DFT results

Crystal  System  Functional  Remark  Energy relative to the polar Pca21 phase [meV per formula unit]
monoclinic (P21/c) ZrO2 with In on 12.5% of the cation sites and compensating vacancies on 3.12% of the O sites  stress-free, one quasi-random Zr28In4O62 cell  LDA  not checked against measurements  -32.8
monoclinic (P21/c) Hf0.5Zr0.5O2 with Ga on 6.25% of the cation sites and compensating vacancies on 1.56% of the O sites  stress-free, one quasi-random Hf15Zr15Ga2O63 cell  PBEsol  not checked against measurements  -50.5
ZrO₂, tetragonal, S.G. P42/nmc, 12.5% of cation sites occupied by Ti  zero pressure, one Zr₂₈Ti₄O₆₄ SQS  r2SCAN  the same calculation in r2SCAN+rVV10 missed its lab check  5.9
P42/nmc-phase Hf₀.₅Zr₀.₅O₂ with 6.25% La and 6.25% Sc cation substitution, compensated by vacancies on 3.12% of the O sites  zero pressure, one Hf₁₄Zr₁₄La₂Sc₂O₆₂ SQS  r²SCAN+rVV10  this method missed its lab check; the polar phase is strongly distorted  -1.3
bismuth-doped tetragonal Hf₀.₅Zr₀.₅O₂ (space group P42/nmc) with Bi on 18.8% of its cation sites and compensating vacancies on 4.69% of its O sites  zero pressure, one Hf₁₃Zr₁₃Bi₆O₆₁ SQS  PBEsol  the same calculation in r2SCAN+rVV10 missed its lab check; the tetragonal cell is distorted, and is tetragonal only on average  -23.7
antipolar Pbca HfO₂ co-doped with 12.5% Gd and 6.25% Ge on the cation sublattice and charge-compensated by 3.12% vacancies on the O sublattice  zero pressure, one Hf₂₆Gd₄Ge₂O₆₂ SQS  LDA  not checked against measurements; a more distorted form of the stress-free antipolar phase is lower  0.6
cadmium-doped tetragonal HfO₂ (space group P42/nmc) with Cd on 3.12% of its cation sites and compensating vacancies on 1.56% of its O sites  zero pressure, one Hf₃₁CdO₆₃ SQS  r²SCAN+rVV10  this method missed its lab check  61.4
m-ZrO₂ (P21/c) with Ce on 12.5% of cation sites, dopants filling adjacent cation planes in turn normal to the polar-phase b axis  relaxed lattice, Zr₂₈Ce₄O₆₄ simulation cell  LDA  not checked against measurements  -9.5
co-substituted orthorhombic HfO₂ (space group Pbcn, No. 60) with 6.25% V occupancy of the cation sites and 3.12% N occupancy of the anion sites  zero pressure, one Hf₃₀V₂O₆₂N₂ SQS  r²SCAN+rVV10  not checked against measurements  38.8
antipolar orthorhombic (Pbca) HfO2 with Al on 6.25% of the cation sites, Si on 3.12% of the cation sites and compensating vacancies on 1.56% of the O sites  stress-free, one quasi-random Hf29Al2SiO63 cell  r2SCAN  not checked against measurements  9.7
monoclinic (P21/c) Hf₀.₅Zr₀.₅O₂ with Y on 6.25% and Ce on 3.12% of cation sites and compensating vacancies on 1.56% of O sites  zero pressure, one Zr₁₅Hf₁₄Y₂CeO₆₃ SQS  r2SCAN  not checked against measurements  -37.5
tetragonal (P42/nmc) HfO₂:Y,F with Y at a cation-site fraction of 3.12% and F at an anion-site fraction of 1.56%  zero pressure, one Hf₃₁YO₆₃F SQS  PBEsol  the same calculation in r2SCAN+rVV10 missed its lab check  72.8
Ce-substituted Hf₀.₅Zr₀.₅O₂ (monoclinic, P21/c) with a Ce cation fraction of 3.12%  zero pressure, one Zr₁₆Hf₁₅CeO₆₄ SQS  LDA  not checked against measurements  -36.7
Ti-substituted Hf₀.₅Zr₀.₅O₂ (monoclinic, P21/c) with a Ti cation fraction of 3.12%  zero pressure, one Zr₁₆Hf₁₅TiO₆₄ SQS  r2SCAN  not checked against measurements  -56.7
Te-substituted Hf₀.₅Zr₀.₅O₂ (monoclinic, P21/c) with a Te cation fraction of 12.5%  zero pressure, one Hf₁₄Zr₁₄Te₄O₆₄ SQS  r²SCAN+rVV10  not checked against measurements  -34.9
Lu/Nb co-substituted HfO₂ (monoclinic, P21/c) with cation fractions of 12.5% and 12.5%, respectively  zero pressure, one Hf₂₄Lu₄Nb₄O₆₄ SQS  LDA  not checked against measurements  -37.4
HfO₂:Sc (12.5 cat%) in the monoclinic P21/c phase with compensating V_O on 3.12% of sites  zero pressure, one Hf₂₈Sc₄O₆₂ SQS  r²SCAN+rVV10  not checked against measurements  -41.5
Ga/Nb co-substituted ZrO₂ (monoclinic, P21/c) with cation fractions of 3.12% and 3.12%, respectively  zero pressure, one Zr₃₀GaNbO₆₄ SQS  r2SCAN  not checked against measurements  -49.4
(Ga,Ta)-codoped HfO₂ in the non-polar Pbcn phase, with Ga on 12.5% and Ta on 12.5% of cation sites  zero pressure, one Hf₂₄Ga₄Ta₄O₆₄ SQS  LDA  not checked against measurements  52.8
titanium-doped Hf₀.₅Zr₀.₅O₂, antipolar orthorhombic phase (Pbca), dopant concentration 12.5% of cation sites  zero pressure, one Hf₁₄Zr₁₄Ti₄O₆₄ SQS  LDA  not checked against measurements  -12.6
antipolar Pbca HfO₂ co-doped with 6.25% La and 6.25% Sc on the cation sublattice and charge-compensated by 3.12% vacancies on the O sublattice  zero pressure, one Hf₂₈La₂Sc₂O₆₂ SQS  r²SCAN+rVV10  not checked against measurements  -13.4
monoclinic (P21/c) ZrO2 with Al on 3.12% of the cation sites and F on 1.56% of the anion sites  stress-free, one quasi-random Zr31AlO63F cell  PBEsol  not checked against measurements  -50.5
antipolar Pbca-Hf₀.₅Zr₀.₅O₂ with 12.5% of the host cations replaced by boron and 3.12% of the oxygen sites left vacant to compensate  zero pressure, one Hf₁₄Zr₁₄B₄O₆₂ SQS  HSE06 on r²SCAN+rVV10 geometries  not checked against measurements  -5.0
antipolar orthorhombic (Pbca) ZrO2 with La on 6.25% of the cation sites and compensating vacancies on 1.56% of the O sites, with the dopants filling adjacent cation planes in turn, normal to the polar phase's c axis  relaxed lattice, Zr₃₀La₂O₆₃ simulation cell  PBEsol  not checked against measurements  -9.8